{"compound": "ordered Ba0.5Sr0.5O", "space_group": "#166", "method": "DD-r2SCANH with spin-orbit coupling", "theoretical electronic band gap [eV]": 5.05}
{"compound": "BaAl2Si2", "space_group": "#139", "method": "phonons alone in r2SCAN, at 300 K", "mean free path of conduction electrons at 300 K with the r2SCAN meta-GGA [nm]": 12.2}
{"compound": "AgNO3 (silver nitrate)", "space_group": "#167", "lab value": "AgNO3 (orthorhombic, Pbca): density 4352 kg/m³ (293 K)", "method": "r2SCAN+rVV10", "mass per unit volume [g/cc]": 4.46, "cohesive energy per atom [eV/atom]": 3.63}
{"compound": "tetragonal thallium indium ditelluride", "space_group": "#140", "method": "r2SCAN+rVV10", "mass per unit volume [g/cc]": 7.23, "formation energy with respect to competing phases [meV atom⁻¹]": -82}
{"compound": "Be4N2S", "space_group": "#227", "method": "DFT-r2SCAN", "net spin moment [μ_B/atom]": 0.00}
{"compound": "michenerite (BiPdTe)", "lab value": "density 10 g/cm³ (michenerite)", "method": "r2SCAN+rVV10", "mass per unit volume [g/cc]": 9.84, "formation energy with respect to competing phases [meV atom⁻¹]": -38, "cohesive energy per atom [eV/atom]": 3.53, "DOS at EF [per eV per atom]": 0.46}
{"compound": "YRuH3", "space_group": "#221", "method": "DFT-r2SCAN", "net spin moment [μ_B/atom]": 0.00}
{"compound": "SrGeI4", "space_group": "#11", "method": "DFT-HSE06", "theoretical electronic band gap [eV]": 3.01}
{"compound": "In3AsTe3", "space_group": "#6", "method": "DFT-HSE06", "theoretical electronic band gap [eV]": 0.32}
{"compound": "LaBO3 (lanthanum borate)", "space_group": "#160", "method": "DFT-r2SCAN", "optical permittivity ε_opt": 3.75, "wavenumber of the lowest optical phonon at the Γ point [cm-1]": 114, "frequency of the highest optical mode at the Γ point (LO–TO splitting included) [cm-1]": 1391, "average polar-mode frequency ⟨ω⟩ [cm-1]": 185}
{"compound": "InSnI3", "space_group": "#148", "method": "r2SCAN+rVV10", "formation energy from the elements [eV/atom]": -0.47}
{"compound": "KZnAs", "space_group": "#194", "method": "DFT-PBEsol", "mass per unit volume [g/cc]": 3.85}
{"compound": "Cs2TeSeS", "space_group": "#8", "method": "DFT-r2SCAN", "mean atomic volume [Å^3/atom]": 38.5}
{"compound": "Zn2NF", "space_group": "P41212", "lab value": "Zn2NF (phase not stated): band gap 2.8 eV", "method": "DFT-HSE06", "theoretical electronic band gap [eV]": 2.70}
{"compound": "ordered PbTe0.75S0.25", "space_group": "#221", "method": "r2SCAN+rVV10", "mean atomic volume [Å^3/atom]": 32.4}
{"compound": "CsMnCrBr6", "space_group": "#146", "method": "r2SCAN+U+rVV10, averaged at 300 K", "direction-averaged hole mass [m₀]": 2.21}
{"compound": "LiMgPtGe", "space_group": "#216", "method": "DFT-r2SCAN", "mass per unit volume [g/cc]": 8.35, "formation energy with respect to competing phases [meV atom⁻¹]": -8, "cohesive energy per atom [eV/atom]": 3.86, "DOS at EF [per eV per atom]": 0.28}
{"compound": "ScVGeH", "space_group": "#139", "method": "DFT-r2SCAN", "mass per unit volume [g/cc]": 5.42, "cohesive energy per atom [eV/atom]": 4.37, "DOS at EF [per eV per atom]": 0.32}
{"compound": "LaOs2SiP", "space_group": "#107", "method": "DFT-r2SCAN", "phonon-limited electrical resistivity at 300 K in the lowest-resistivity direction [uOhm cm]": 16.46, "resistivity anisotropy ρ_max/ρ_min": 2.82, "Ziman resistivity ρe-ph at T = 77 K (r²SCAN) [uOhm cm]": 4.48, "r2SCAN relative temperature coefficient of the electron-phonon resistivity, d(ln ρ)/dT, at 300 K [% per K]": 0.37, "Drude relaxation time at 300 K (r2SCAN) [fs]": 10.7, "r2SCAN plasma frequency [eV]": 3.98}
{"compound": "TlI-type tin monosulfide", "lab value": "SnS (orthorhombic): refractive index 3.6 (single crystal, infrared, extrapolated to zero wavelength, excluding lattice and free-carrier parts, infrared reflection)", "method": "r2SCAN, of the electrons alone, at long wavelengths", "refractive index anisotropy (Δn)": 1.029, "index of refraction (n)": 4.073}
{"compound": "NaIrO3", "space_group": "#221", "method": "DFT-r2SCAN", "mass per unit volume [g/cc]": 7.64, "formation energy with respect to competing phases [meV atom⁻¹]": 182, "cohesive energy per atom [eV/atom]": 4.35, "DOS at EF [per eV per atom]": 0.38}
{"compound": "Heusler LiPd2Ga", "space_group": "#225", "method": "PBEsol, quasi-harmonic to first order", "average linear thermal expansion coefficient at 300 K (PBEsol) [ppm/°C]": 14.7, "PBEsol mean coefficient of linear thermal expansion (CLTE) between 300 and 1000 K [ppm/°C]": 15.7, "thermodynamic Gruneisen parameter γth from PBEsol at T = 300 K": 2.07, "(∂P/∂T)_V at 300 K from PBEsol [MPa/K]": 5.88}
{"compound": "H5As3O10 (triarsenic acid)", "space_group": "#2", "method": "the Bethe-Salpeter equation (on r2SCAN's bands)", "first bright exciton's total oscillator strength [per nm³]": 0.78, "ΔEST [meV]": 384.6, "lowest bright exciton oscillator strength for optimally polarised light [per nm³]": 2.4, "BSE-calculated electron–hole binding energy of the lowest-lying spin-singlet exciton [eV]": 1.202, "first bright exciton energy above S1 [meV]": 318, "energy of the first non-dark singlet exciton relative to the lowest singlet [meV]": 318}
{"compound": "La2(SO4)3 (lanthanum sulfate)", "space_group": "#15", "method": "DFT-r2SCAN", "optical permittivity ε_opt": 2.74, "wavenumber of the lowest optical phonon at the Γ point [cm-1]": 40, "frequency of the highest optical mode at the Γ point (LO–TO splitting included) [cm-1]": 1310}
{"compound": "NbSeBr3", "space_group": "#176", "method": "DFT-HSE06", "theoretical electronic band gap [eV]": 1.48}
{"compound": "Ca2ZnP2", "space_group": "#36", "method": "DFT-PBEsol", "mean atomic volume [Å^3/atom]": 21.3}
{"compound": "orthorhombic potassium dihydrogen arsenate", "method": "GW (G0W0@r2SCAN)", "theoretical electronic band gap [eV]": 7.73}
{"compound": "K2P2S6", "space_group": "#71", "method": "optB86b-vdW", "theoretical Eg (direct) [eV]": 1.54}
{"compound": "LiPdTe", "space_group": "F-43m", "method": "DFT-r2SCAN", "net spin moment [μ_B/atom]": 0.00}
{"compound": "Ba2RhH6", "space_group": "#225", "method": "DFT-r2SCAN", "net spin moment [μ_B/atom]": 0.00}
{"compound": "Ti2NbIn", "space_group": "Fm-3m", "method": "DFT-r2SCAN", "mass per unit volume [g/cc]": 6.96, "formation energy with respect to competing phases [meV atom⁻¹]": 42, "DOS at EF [per eV per atom]": 0.83}
{"compound": "NaSrP", "space_group": "#189", "method": "DFT-r2SCAN", "maximum eigenvalue of the hole effective-mass tensor [m₀]": 1.67, "vertical energy spacing from the valence band edge to the next band below [eV]": 0.22, "p-type Fermi surface complexity factor Nv*K*": 1.7}